Simulation summary

Task: estimate the HSE06+D3 result for C$_{2}$H$_{6}$Hg (P2$_{1}$/c, No. 14) (sheared by +3.38% between the [001] and [010] axes).
Answer: mean nearest-neighbor separation 1.204 Å, shortest bond length from Hg to its first coordination sphere 2.104 Å and distance from Hg to its farthest first-shell neighbor 2.108 Å

Q: What does HSE06 give for Ag2GeS2Te (Imm2) (+3% shear strain between [001] and [100])?
A: The mean nearest-neighbor separation is 2.386 Å, the shortest bond length from Te to its first coordination sphere is 2.648 Å and the distance from Te to its farthest first-shell neighbor is 2.854 Å.